Formula & Symmetry & System & Method & Remark & Result \\
\hline
gaseous CoCl2(thf) & - & name: dichloro(tetrahydrofuran)cobalt & G0W0@ωB97X-D3(BJ)//ωB97X-D3(BJ) & not checked against measurements & ionisation energy of occupied level 37, counted from the highest, degenerate levels grouped 26.1 eV; ionisation energy of occupied level 38, counted from the highest, degenerate levels grouped 33.3 eV \\
Q³ α-cristobalite SiO2(101) surface (4.9 SiOH nm⁻²) & - & band of the bend of OH bonded to Si (mixed with the Si-O stretch of OH bonded to Si; motion of the slab's own bonds; the higher in wavenumber of 2 such; one mode per cell) at the reacting site before the step O-HfCl3* + glycol → O-HfCl2(OCH2CH2OH)* + HCl (earlier: HfCl4 binds at O-H and loses Cl as HCl), 1.6 nm² cell & r2SCAN+rVV10 & such values missed their lab check in r2SCAN+rVV10 & harmonic frequency 972 cm^-1 \\
reaction HI* → H* + I* on Ru(0001) precovered with 1.3 dmbd per nm² & - & 1.59 nm² cell, dmbd: 2,3-dimethylbutadiene & rev-vdW-DF2 & - & d(I–H) at the transition state for the bond being cleaved 1.79 Å; imaginary frequency of the transition state (magnitude, rigid slab) 622 cm^-1; transition-state net Bader charge of the adsorbate -0.01 e; ΔE_ZPE‡ for the forward reaction -0.03 eV \\
cleavage of the Si–H bond in the silicon cluster model SiH(SiH3)2–H by HF in aqueous solution & - & 2 further explicit waters, etchant at 1 mol/L, associative path & PBE0-D3(BJ)/SMD//B3LYP-D4 & this method missed its lab check & activation free energy at 25 °C (largest rise from the reactants or any earlier minimum) 115.5 kJ mol⁻¹; lg(k/s⁻¹) per bond from Eyring theory at 25 °C and c(etchant) = 1 mol/L -7.4 \\
amorphous In-Zn-O with In:Zn = 1:3 & - & Zn atom (bonded to 6 O; to 4 O without the defect; 3.74 Å from the defect) at an O vacancy with one H 3.2 Å away (charge -1; as H on metal; the missing O was bonded to 4 Zn; the metals nearest to the vacant site are Zn at 1.5 Å, Zn at 1.6 Å, Zn at 2.0 Å, Zn at 2.7 Å and Zn at 3.2 Å) & DFT (r2SCAN) & not checked against measurements; a learned potential made the glass; it may ionize in a larger cell; metals trap two of the electrons, and in HSE06 such forms are almost never as stable as charge +1; without the cell's charged background, about 0.2 eV higher per unit of positive charge; with the core hole its sign may differ & initial-state Zn 1s core-level shift (CLS) from the mean Zn binding energy in the defect-free film -0.32 eV; initial-state ΔBE(Zn 1s) vs. the same atom without the defect -0.30 eV \\
BP (F-43m) with Mg on 1.56% of the B sites (6.7×10²⁰ cm⁻³) & - & periodic array of neutral dopants, at the undoped r2SCAN lattice, no spin-orbit coupling & HSE06 on r2SCAN geometries & not checked against measurements; its carriers are neither clearly free nor bound & ΔEC on doping (host-core aligned) 0.039 eV; conduction-band-edge spectral weight after doping 96 %; CBM weight on Mg 0.4 % \\
TiN (titanium nitride) & Fm-3m, no. 225 & cleavage along a (100) plane doped with Cu at Ti sites, 2.79 Cu per nm² or 1 per 4 primitive cells of the plane, neutral cell, cut between atomic planes 2.12 Å apart, with Ti and N outermost on both sides & r2SCAN+rVV10 on r2SCAN geometries & not checked against measurements & change in relaxed work of separation per Cu atom (bulk-to-surface segregation energy, negative if embrittling) -0.52 eV; relative change in relaxed work of separation with respect to the pure crystal -6.5 %; energy per unit cross-sectional area to cleave into two relaxed surfaces 3.35 J m⁻² \\
Fe4 cluster adsorbed on clean RuAl(110) & - & lowest heaped or upright form & DFT (PBEsol) & - & minimum intra-cluster Fe-Fe bond length 2.27 Å; d_min to surface Ru 2.35 Å; net Bader charge of the cluster -0.08 e; net spin magnetization of the cluster by Hirshfeld partitioning 11.1 μ_B; binding energy of the cluster to the surface, relative to the free cluster in the same frozen geometry (positive if bound) 8.79 eV \\
gas-phase ligand exchange Pt(MeCp)(CH3)3 + AlI3 → Pt(MeCp)(CH3)2I + Al(CH3)I2 & - & - & ωB97X-D3(BJ) & - & ΔrS(298 K, 1 bar) 16.8 J/(mol K) \\
hydroxyl-covered (0001) face of alpha-Al2O3 with 15.3 bridged OH groups/nm² & - & band of the bend of OH bonded to two Al and Ru (mixed with the bend of OH bonded to two Al; the highest in wavenumber of 3 such; one mode per cell) at the reacting site after the step O-H* + RuCp2 → O-Ru(C5H5)* + CpH, 1.4 nm² cell & rev-vdW-DF2 & not checked against measurements; the product may have lower forms & infrared intensity I⊥ (per cell, field perpendicular to the surface plane) 4.6 km/mol \\
antiparallel bilayer CdI2 sliding from AbC AcB to AbC BaC stacking & - & sites lettered from the bottom, anions in capitals & r2SCAN+rVV10 & this method missed its lab check & shear soliton width (Frenkel-Kontorova model) 3.02 nm \\
wurtzite AlN & P63mc & Ca on Al's site next to Zr on Al's site, charge -1, spin 1/2, about Cs symmetry, nucleus: Al with 4 N at 1.89 to 1.90 Å, 5.29 Å from the atom with the most spin & r2SCAN on HSE06 geometries & the isotropic part lacks core polarization & isotropic component of the aluminum-27 hyperfine interaction 9.21 MHz; b(²⁷Al) = (A∥ − A_iso)/2 0.47 MHz \\
bare Ag(111) & - & ordered monolayer of the carboxylic acid C12H25NO2 (R-COOH → RCOO* + ½ H2, R = 11-aminoundecyl), 3.97 molecules per nm², 2 per cell & rev-vdW-DF2 & this kind of calculation missed its lab check & ML thickness (top atom of uncoated substrate to top atom of film, leaving out H) 12.3 Å \\
perovskite BaZrO3 with 1 Ga_Zr and 1 Ta_Zr substitutions in 8 formula units & - & lowest arrangement found, stress-free, space group P4/m, pseudocubic axes a ≤ b ≤ c & DFT (LDA) & not checked against measurements & lattice parameter a 4.102 Å; lattice parameter b 4.102 Å; unit-cell edge length c 4.122 Å; volume per formula unit 69.35 Å^3; average inter-octahedral bond angle at the shared anions 174.4 ° \\
Zn+Sn co-substituted rocksalt GaN (cation-site fractions: 4.17% Zn, 4.17% Sn) & - & stress-free, one quasi-random Ga44Zn2Sn2N48 cell & DFT (r2SCAN) & the same calculation in r2SCAN+rVV10 missed its lab check & energy relative to the wurtzite phase 902.4 meV per formula unit \\
vapour-phase ligand metathesis Pt(CH3)2(1,5-C8H12) + SiH2I2 → Pt(CH3)I(1,5-C8H12) + SiH2ICH3 & - & cod: 1,5-cyclooctadiene & transition-state theory with Eckart tunneling on ωB97M-V//ωB97X-D3(BJ) & not checked against measurements; part of the path wasn't followed, so the barrier may be higher & log10 k_HPL at 100 °C (k in cm³/molecule/s) -28.9; log10 k_HPL at 200 °C (k in cm³/molecule/s) -26.3; log10 k_HPL at 300 °C (k in cm³/molecule/s) -24.5; log10 k_HPL at 400 °C (k in cm³/molecule/s) -23.3 \\
hydrogen-terminated GaN(000-1) surface & - & neutral Sc atom on Ga's site, H on three top atoms in four, 1.05 nm² cell & rev-vdW-DF2//r2SCAN+rVV10 & r2SCAN+rVV10 missed its lab check & segregation energy from the sixth atomic layer to the second atomic layer, negative if favourable 0.01 eV; segregation energy from the sixth to the fourth atomic layer, negative if favourable -0.06 eV \\
monoclinic HfO2(-111) hydroxylated with 2.3 nm⁻² terminal and 2.3 nm⁻² bridging OH, then with 4.6 nm⁻² of the OH exchanged for F & - & one impact of a neutral 25 eV Ar atom, incident along the normal, on a line that passes 1.81 Å from O 0.2 Å below the top and 0.91 Å from O 1.0 Å below the top, slab at 0 K & r2SCAN molecular dynamics & one trajectory, not a mean & max. recoil KE of any F slab atom 1.07 eV \\
diamond cubic Si & Fd-3m & C on Si's site next to interstitial Co, net spin 2 μB at charge +1 and 1 μB at charge 0 & DD-r2SCAN & the pair isn't bound at some charges; such values missed their lab check & structural relaxation energy of the q = +1 state from the atomic positions of the q = 0 state 0.27 eV; dimensionless Huang–Rhys coupling constant S for the defect relaxing in charge state +1 from its charge 0 geometry 12; energy of the effective phonon mode at charge +1, 1D configuration coordinate for the +1/0 transition 22 meV; structural relaxation energy of the q = 0 state from the atomic positions of the q = +1 state 0.37 eV; dimensionless Huang–Rhys coupling constant S for the defect relaxing in charge state 0 from its charge +1 geometry 15; energy of the effective phonon mode at charge 0, 1D configuration coordinate for the +1/0 transition 25 meV \\
β-Si3N4 (0001) with surface densities of 6.0 nm⁻² for NH2 and 6.0 nm⁻² for NH & - & N atom (in Cl3H5HfN3Ti; bonded to 2 H, Ti and Hf) of the adsorbed product of the step Hf-N-H* + TiCl4 → Hf-N-TiCl3* + HCl (earlier: HfCl4 binds at N-H and loses Cl as HCl, then NH3 replaces the grafted group's Cl with NH2, releasing HCl (three times)), coverage 0.67 per nm² & HSE06 ΔSCF on r2SCAN+rVV10 geometries & its lab check passed, but had no case like this; the product may have lower forms & EB(N 1s) (adsorbate-free surface E_vac = 0, calibrated to one experimental line) 401.60 eV; binding energy offset of the nitrogen 1s photoemission peak from the substrate's own peak 1.17 eV \\
a-Si2N2O slab carrying 1.7 NH2, 3.4 OH and 3.4 NH per nm² of surface & - & etch step (*NH)(*O)SiF2 + HCl(g) → (*NH)SiClF2 + *OH (HCl breaking the Si-O back bond; once the site has reacted with 1 HF), at the Si that starts bonded to F at 1.58, F at 1.60, O at 1.62 and N at 1.68 Å, whose 1.62 Å bond breaks, 1.18 nm² cell & r2SCAN+rVV10 & not checked against measurements; one patch of a glass that a learned potential made; one site of one small amorphous model; the surface is metastable, as it has a lower form & reaction energy at the most favourable site found (product relative to separated reactants) -0.23 eV \\
gaseous NBr & - & name: nitrogen monobromide & binary-encounter-Bethe (BEB) theory on G0W0 levels//ωB97X-D3(BJ) & not checked against measurements & k_ion (Maxwellian electrons, kBT = 2 eV) 1.1e-16 m³/s; k_ion (Maxwellian electrons, kBT = 3 eV) 1e-15 m³/s; k_ion (Maxwellian electrons, kBT = 5 eV) 7.2e-15 m³/s; k_ion (Maxwellian electrons, kBT = 10 eV) 3.9e-14 m³/s \\
nitrogen-doped ZnTe (F-43m) with a dopant concentration of 5.6×10²⁰ atoms/cm³ (3.12% of the tellurium replaced) & - & periodic array of neutral dopants, at the undoped r2SCAN+rVV10 lattice, no spin-orbit coupling & DFT (r2SCAN) & not checked against measurements & free-hole-to-acceptor ratio p/NA 1 \\
bimolecular gas-phase exchange TaHBr4 + BH3 → TaH2Br3 + BH2Br & - & - & collision-limit rate theory on CCSD(T)//ωB97X-D3(BJ) & not checked against measurements; no saddle was found, and the real rate may be far lower & common logarithm of an upper bound on the second-order rate coefficient in cm³ molecule⁻¹ s⁻¹ at 100 °C in the infinite-pressure limit -16.2; common logarithm of an upper bound on the second-order rate coefficient in cm³ molecule⁻¹ s⁻¹ at 200 °C in the infinite-pressure limit -14.5; common logarithm of an upper bound on the second-order rate coefficient in cm³ molecule⁻¹ s⁻¹ at 300 °C in the infinite-pressure limit -13.4; common logarithm of an upper bound on the second-order rate coefficient in cm³ molecule⁻¹ s⁻¹ at 400 °C in the infinite-pressure limit -12.6 \\